First-principles data

## PtSn$_2$/GaN(10$\bar{1}$0) metal-semiconductor junction
r²SCAN results
interfacial energy γ: 1.38 J/m^2

## MoN/diamond(001) metal-semiconductor junction
r²SCAN results
interfacial energy γ: 1.63 J/m^2

## Nb$_2$AlC/InGaP$_2$(001) metal-semiconductor junction
r²SCAN results
interfacial energy γ: 0.05 J/m^2

## Co$_2$Si/Si(001) metal-semiconductor junction, with segregated Bi
r²SCAN results
interfacial energy γ: 0.90 J/m^2